formula  symmetry  system  theory  remark  result
Ca2Pt2ZnAl (011) surface  No. 72  outermost layer Pt, subsurface Ca  r2SCAN  -  Pt surface-atom displacement along the outward normal, referenced to the slab center -0.34 angstrom
Ca3(BO3)2  R-3c  (01-12) surface, ending in O over Ca  r2SCAN  -  surface formation energy 0.85 J/m²
Mg2HgTe3  Cc  -  r2SCAN+rVV10 with HSE06 band edges  -  p-type limit of EF − EV 0.27 eV; EC − EF at the n-type dopability limit 0.29 eV
C-type Sc2O3  -  scandium monovacancy next to scandium-site magnesium  HSE06  Mg_Sc–v_Sc(-4) may not be converged  association energy for (Mg_Sc-V_Sc)[-4] formed from Mg_Sc[-1] + V_Sc[-3] (energy cost of separating the pair) -0.84 eV
orthorhombic perovskite ScAlO3  -  scandium monovacancy  r2SCAN with HSE06 band edges  -  number of unpaired electrons in the -2 charge state 1; number of unpaired electrons in the -3 charge state 0.00
L12 FeNi3  -  nickel hopping between interstitial positions, path: the easiest  r2SCAN on a learned potential's paths  -  diffusion barrier 0.27 eV
As2Se2S  No. 12  arsenic-site germanium, site 4i at 0.11 0 0.42  DD-RSH-CAM  -  ε(+1/-1) − Ev 0.21 eV; Ec − ε(+1/-1) 0.82 eV
B2 FeCo  Pm-3m  dilute Te solute  r2SCAN  it replaces Fe  solution energy E_sol at solute saturation 1.89 eV; change in volume on solute incorporation 8.9 Å³ per solute atom
Cu4CdZnSn2S8  No. 111  tin monovacancy, site 1d at 0.5 0.5 0  r2SCAN with HSE06 band edges  further charges may be stable  number of unpaired electrons in the +1 charge state 1; number of unpaired electrons in the 0 charge state 0.00; number of unpaired electrons in the -2 charge state 0.00
CuGeO3 (10-11) surface  No. 148  outermost layer Cu, subsurface 2 O  r2SCAN  -  unoccupied surface-state depth (Ec − Ess) 0.56 eV; half the trace of the surface stress tensor (tensile positive) 0.3 N/m
In2TeO6  No. 150  neutral oxygen monovacancy, site 6g at 0.09 0.21 0.22, O-rich  r2SCAN  -  formation energy E_f 3.19 eV
ScNiSn  P-62m  (10-10) surface, ending in Sc over Ni  r2SCAN  -  Sc surface-atom displacement along the outward normal, referenced to the slab center -0.13 angstrom
half-Heusler LiZnN (311) surface  -  outermost layer half a plane of Li, subsurface Zn, from the bulk band edges  r2SCAN  -  E_vac − E_VBM 3.65 eV
As2Te0.722Se2.278  C2/m  random alloy  HSE06  -  calculated E_gap 0.94 eV
ordered GeTe0.75Se0.25 (10-1) surface  No. 13  outermost layer Ge4Te3Se, subsurface Ge4Te3Se  r2SCAN+rVV10  -  Ge surface-atom displacement along the outward normal, referenced to the slab center -0.16 angstrom; Te surface-atom displacement along the outward normal, referenced to the slab center 0.06 angstrom; Se surface-atom displacement along the outward normal, referenced to the slab center -0.12 angstrom
zincblende GaSb  -  lanthanum hopping between interstitial positions, q=+3  r2SCAN  -  Em (3D) 1.85 eV
GaAl3N4  P-43m  Mg on Al's site  r2SCAN with HSE06 band edges  further charges may be stable  number of unpaired electrons in the 0 charge state 1; number of unpaired electrons in the -1 charge state 0.00
HgCd3S4  P-43m  Hg on Cd's site, in the growth that favours it most  r2SCAN+rVV10 with HSE06 band edges  -  formation energy E_f of the defect with charge +2 for a Fermi level at the top of the valence band 0.13 eV; formation energy E_f of the defect with charge 0 for a Fermi level at the top of the valence band 0.08 eV
RhGeTe3  No. 148  small electron polaron  r2SCAN+rVV10  no self-trapped carrier was found  energy gain upon self-trapping 0.00 eV
EuBi2S4 (101) surface  No. 62  outermost layer 2 S, subsurface Bi and Eu  r2SCAN  -  local magnetic moment of the topmost Eu atoms 6.63 Bohr magnetons
Li4UO5  I4/m  Co on U's site  r2SCAN with HSE06 band edges  further charges may be stable  zero-phonon transition energy for electron capture by the q = -1 defect 2.14 eV; E_rel (e⁻ capture at q = -1) 0.90 eV; mean phonon energy Eph for capture of an electron by the -1 charge state 66 meV; lower bound to the Huang-Rhys S factor for electron capture at a centre in charge state -1 13.6; classical ΔEb for nonradiative electron capture at charge -1 0.42 eV; emission peak energy for radiative electron capture in charge state -1 1.24 eV
PuIr2Si2 (100) surface  No. 129  outermost layer PuIr2Si2, subsurface PuIr2Si2  r2SCAN  -  half the trace of the surface stress tensor (tensile positive) 2.5 N/m
SrMnIrO6 (0001) surface  No. 149  outermost layer half a plane of Sr, subsurface 3 O, from the bulk band edges  r2SCAN+U  -  CBM depth below vacuum 2.82 eV
α-cristobalite GeO2  No. 92  interstitial hydrogen atom, in the growth that favours it most  r2SCAN with HSE06 band edges  -  formation energy E_f of the defect with charge +1 for a Fermi level at the top of the valence band -2.50 eV; formation energy E_f of the defect with charge -1 for a Fermi level at the top of the valence band 6.85 eV
YSbSe3  P21/m  Se on Sb's site  HSE06  further charges may be stable  ε(+1/-1) − Ev 0.38 eV; Ec − ε(+1/-1) 0.95 eV; ε(-1/-3) − Ev 0.56 eV; Ec − ε(-1/-3) 0.78 eV
Ba2ZnSi2O7 (001) surface  No. 15  outermost layer O, subsurface Ba and SiO  r2SCAN  -  E − E_VBM of occupied surface states 0.81 eV; unoccupied surface-state depth (Ec − Ess) 0.28 eV; half the trace of the surface stress tensor (tensile positive) 0.3 N/m
BaMgTe2  No. 62  barium-site lanthanum, in the growth that favours it most  r2SCAN+rVV10 with HSE06 band edges  -  E_form (EF at midgap) -0.43 eV
luzonite-type In0.75Ga0.25As  No. 215  arsenic-site oxygen, in the growth that favours it most  r2SCAN+rVV10 with HSE06 band edges  -  E_form (EF at midgap) 1.76 eV
Y10Ge3Sb3 (10-11) surface  No. 189  outermost layer 2 Y, subsurface Ge  r2SCAN  -  electron work function 2.90 eV
InGa2Sb3  No. 9  gallium self-interstitial  HSE06  further charges may be stable  ε(+1/0) − Ev 0.64 eV; Ec − ε(+1/0) 0.00 eV
α-Al2O3  -  aluminum-site hafnium next to aluminum-site carbon  r2SCAN  C_Al–Hf_Al(-4) can rearrange into a lower defect; C_Al–Hf_Al(-4) has rearranged away from the named sites; the host may rearrange around C_Al–Hf_Al(-4); C_Al–Hf_Al(-4) may not be converged; the host may rearrange around C_Al(-3)  association energy for (C_Al-Hf_Al)[-4] formed from C_Al[-3] + Hf_Al[-1] (energy cost of separating the pair) 4.04 eV
CaF2  Fm-3m  Y on Ca's site next to Y on Ca's site  HSE06  the host may rearrange around Y_Ca–Y_Ca(0)  defect magnetic moment μ in the q = 0 state 0 Bohr magnetons